{"compound": "thermal ALD of CoSi2 on its own Si-terminated (111) face with [CoCl2(tmeda)] in the first half-cycle and SiH3N(CH3)2 in the second", "system": "doses: 10 Pa for 2 s then 100 Pa for 10 s, with 5 s purges, tmeda: tetramethylethylenediamine", "method": "a mean-field microkinetic model on RPBE//rev-vdW-DF2 (worse than guessing on published processes)", "remark": "this model missed its lab check; growth from the precursor alone may be false; the precursor already loosens a ligand as it lands; the model has no sink for the precursor's carbon, so any that stays limits growth; some by-products' volatility is assumed; saturation is unsure, as dense layers rebuild the surface; no growth of CoSi2; that may be false, as this functional puts deposition too far uphill", "net Co growth per cycle (400 °C) [atoms/nm²]": 0.00, "net Si growth per cycle (400 °C) [atoms/nm²]": 0.00}
{"compound": "thermal ALD of CoSi on Co/Si-terminated CoSi(100) using CoCl2(tmeda) followed by SiH3Cl", "system": "doses: 10 Pa for 2 s then 100 Pa for 10 s, with 5 s purges, tmeda: tetramethylethylenediamine", "method": "a mean-field microkinetic model on r²SCAN+rVV10//rev-vdW-DF2 (worse than guessing on published processes)", "remark": "this model missed its lab check; growth from the precursor alone may be false; the precursor already loosens a ligand as it lands; the model has no sink for the precursor's carbon, so any that stays limits growth; some by-products' volatility is assumed; the slab's lower magnetic state isn't used; self-limited growth, off the film's composition, with solid C favoured", "net Co growth per cycle (300 °C) [atoms/nm²]": 6.2, "net Si growth per cycle (300 °C) [atoms/nm²]": 12}